Simulation summary

Compound, Symmetry, Functional, Result
Ti5NbN6, "C2/m, No. 12", r2SCAN, elastic constant (C11) 547 GPa; elastic constant (C12) 166 GPa; elastic constant (C13) 191 GPa; elastic constant (C22) 544 GPa; elastic constant (C23) 193 GPa; elastic constant (C33) 518 GPa
Ca4RhPd, C2/c, r2SCAN, elastic constant (C44) 15.5 GPa; elastic constant (C55) 16.4 GPa; elastic constant (C66) 6.6 GPa; elastic constant (C15) 5.8 GPa; elastic constant (C25) 3.9 GPa; elastic constant (C35) 0.5 GPa
BaZnMn2F8, P2/m, r²SCAN+U, elastic constant (C44) 13.0 GPa; elastic constant (C55) 50.5 GPa; elastic constant (C66) 16.2 GPa; elastic constant (C15) 7.8 GPa; elastic constant (C25) 15.5 GPa; elastic constant (C35) 13.4 GPa
La2Cu2O5, "P-1, No. 2", r2SCAN, elastic constant (C45) -2.9 GPa; elastic constant (C46) 7.0 GPa; elastic constant (C56) -2.5 GPa
Sr2CaN, "Immm, No. 71", r²SCAN+rVV10, elastic constant (C11) 64.0 GPa; elastic constant (C12) 16.3 GPa; elastic constant (C13) 5.1 GPa; elastic constant (C22) 69.7 GPa; elastic constant (C23) 15.8 GPa; elastic constant (C33) 33.9 GPa
Sr2AlVO6, Fm-3m, r2SCAN, elastic constant (C11) 317 GPa; elastic constant (C12) 128 GPa; elastic constant (C44) 150 GPa
CsLuZnS3, Cmcm, r²SCAN+rVV10, elastic constant (C44) 14.3 GPa; elastic constant (C55) 31.7 GPa; elastic constant (C66) 19.0 GPa
La3Pd4Ge2Si2, "Immm, No. 71", r2SCAN, elastic constant (C44) 35.9 GPa; elastic constant (C55) 36.8 GPa; elastic constant (C66) 31.3 GPa
Co5Ni6Pt, Cmmm, r2SCAN, elastic constant (C11) 279 GPa; elastic constant (C12) 231 GPa; elastic constant (C13) 164 GPa; elastic constant (C22) 285 GPa; elastic constant (C23) 159 GPa; elastic constant (C33) 332 GPa
K4PbNp3O12, "Im-3m, No. 229", r2SCAN, elastic constant (C11) 223 GPa; elastic constant (C12) 44.6 GPa; elastic constant (C44) 28.5 GPa
AgPd5Se8, "F-43m, No. 216", r2SCAN, elastic constant (C11) 100 GPa; elastic constant (C12) 79.3 GPa; elastic constant (C44) 21.8 GPa
Li5NbO5, "C2/m, No. 12", r2SCAN, elastic constant (C11) 174 GPa; elastic constant (C12) 76.3 GPa; elastic constant (C13) 31.4 GPa; elastic constant (C22) 272 GPa; elastic constant (C23) 52.8 GPa; elastic constant (C33) 228 GPa